{"compound": "tetragonal Pt₂CuAl", "space_group": "P4/mmm", "method": "HSE12", "lowest zone-centre optic mode frequency (negative when imaginary) [1/cm]": 105.9}